r2SCAN+rVV10 with HSE06 band edges gives tetragonal Ba4As2O(001) on orthorhombic LiC(011) a valence-band offset (film minus the substrate) of 2.92 eV and a conduction-band offset (film minus the substrate) of -0.587 eV.
r2SCAN+rVV10 with HSE06 band edges gives hexagonal MoSe2(0001) on orthorhombic SrCO3(001) a valence-band offset (film minus the substrate) of 0.561 eV and a conduction-band offset (film minus the substrate) of -4.44 eV.
r2SCAN+rVV10 with HSE06 band edges predicts that Fm-3m KCl(100) on R-3m GeSb2Te4(0001) has a valence-band offset (film minus the substrate) of -2.75 eV and a conduction-band offset (film minus the substrate) of 3.61 eV.
r2SCAN+rVV10 with HSE06 band edges predicts that matlockite-type PbBrF(001) on InSe(0001) [P63/mmc] has a valence-band offset (film minus the substrate) of -1.94 eV and a conduction-band offset (film minus the substrate) of 0.204 eV.
r2SCAN+rVV10 with HSE06 band edges gives cubic Rb2TeCl6(111) on rhombohedral Sb2TeSe2(0001) a valence-band offset (film minus the substrate) of -1.61 eV and a conduction-band offset (film minus the substrate) of 0.957 eV.
r2SCAN+rVV10 with HSE06 band edges gives benitoite-type BaTiSi3O9(0001) on hexagonal ZnO(0001)A a valence-band offset (film minus the substrate) of -1.16 eV and a conduction-band offset (film minus the substrate) of 1.39 eV.
r2SCAN+rVV10 with HSE06 band edges gives tetragonal Ba2CaWO6(112) on cubic InP(110) a valence-band offset (film minus the substrate) of -2.67 eV and a conduction-band offset (film minus the substrate) of 0.195 eV.
r2SCAN+rVV10 with HSE06 band edges predicts that trigonal MgBe2N2(0001) on tetragonal CuGaS2(101) has a valence-band offset (film minus the substrate) of -0.354 eV and a conduction-band offset (film minus the substrate) of 2.89 eV.